First-principles data

We ran r²SCAN on an excess boron atom in a-TiN (in one cell, at the most stable site, with nearby atoms N 1.49, Ti 2.14, Ti 2.23, Ti 2.33, Ti 2.38, Ti 2.56, Ti 2.73 Å away) (remark: a most stable site has a host atom moved to another place, and a lower one may have been missed; a learned potential made the glass) and found that its Bader charge on B is -0.39 e, its approximate partial volume of B is 1.4 Å³ and its displacement of the most displaced host atom (N) is 2.35 Å.
We ran r²SCAN on an B atom inserted into amorphous Pd80Si20 (seeded in the largest open-volume sites and relaxed, site-averaged) (remark: a learned potential made the glass) and found that its Bader partial charge of boron at rest, not at the saddle point is 0.29 e, its Bader volume of B at its equilibrium site is 6.5 Å³, its magnetic moment of B at its equilibrium site is 0 Bohr magnetons and its first-neighbour distance of the B atom at its local energy minimum is 2.05 Å.
When a B atom (in BCl2; bonded to 2 Cl, and to 2 Pt of the surface) of the adsorbed product of the step BCl3 → BCl2* + Cl* on adsorbate-free Pt(111) (adsorption density 0.94 nm⁻²) is calculated with r2SCAN on r2SCAN+rVV10 geometries (remark: the program warned about the relaxation's electronic state; the product may have lower forms), the Bader atomic charge q(B) in the electronic ground state is 1.44 e, the final-state partial charge on B from Bader analysis, including the charge of the core hole is 0.20 e and the screening electrons gained by the adsorbate with the core hole (Bader count, which overstates charge transfer) is 1.38.
We ran r2SCAN on r2SCAN+rVV10 geometries on a B atom (bonded to 4 H and B; 1.8 Å above the adsorbate-free surface's top heavy atom) of intact adsorbed B2H6 on fluorinated m-HfO2(001) with 7.6 bridging F/nm² (adsorption density 0.95 nm⁻²) (remark: one of several forms of this termination; the surface is metastable, as it has a lower form; at best metastable, as a reacted form is lower) and found that its Bader atomic charge q(B) in the electronic ground state is 1.83 e, its final-state partial charge on B from Bader analysis, including the charge of the core hole is -0.05 e and its screening electrons gained by the adsorbate with the core hole (Bader count, which overstates charge transfer) is 0.14.
When boron in an interstitial position in Ni2Al3 (P-3m1) (ground-state site, kick-out geometry with B on the Ni site, B neighbors: 8 Al and 3 Ni, matrix Ni shifted off-lattice) is calculated with r²SCAN, the Bader charge on B is -2.16 e and the B Bader volume is 19.1 Å³.
When boron in an interstitial position in Mo3Al (Pm-3n) (ground-state configuration, B adjacent to 5 Mo and 2 Al) is calculated with r²SCAN, the Bader charge on B is -1.27 e and the B Bader volume is 10.5 Å³.
We ran GGA-PBEsol on cleavage through a sheet of interstitial B in the (0001) plane of Co (P6_3/mmc) (B coverage 4.78 atoms nm⁻² or 1 per 4 primitive 1×1 cells of the plane, no net cell charge, cut through a 1.98 Å interlayer gap, B embedded in the bulk before separation) and found that its Bader charge on B is -0.19 e, its minimum B-Co distance is 1.879 Å, its B site moment, m(B) is 0.09 Bohr magnetons and its sheet-normal dilatation is 0.26 Å.
We ran r²SCAN on an extra B atom in amorphous Ru37Ta37N26 (relaxed from the largest voids, mean over sites) (remark: a learned potential made the glass) and found that its Bader partial charge of boron at rest, not at the saddle point is 0.44 e, its Bader volume of B at its equilibrium site is 7.1 Å³, its magnetic moment of B at its equilibrium site is 0 Bohr magnetons and its first-neighbour distance of the B atom at its local energy minimum is 1.58 Å.
When a defect pair of a boron atom occupying an aluminum lattice site and a hafnium atom occupying an aluminum lattice site in AlN (charge +1, atom: B with 4 N at 1.63 to 1.69 Å, part of the defect) is calculated with r²SCAN, the ground-state q_Bader(B) is 2.14 e.